crystal & case & functional & remark & Bader charge of the attacked Zr [e] & Bader charge of the leaving O [e] \\
\hline
ZrO2 in the amorphous state & reaction Zr-O + HBr → Zr-Br + H-O of one molecule with one Zr-O bond, single representative site, r(Zr–O) = 2.05 Å, 7 O on the target Zr, 3 Zr on the leaving O, angles to the bond 98°/140°, before the molecule is introduced & r2SCAN+rVV10 & a learned potential made the glass & 2.67 & -1.34 \\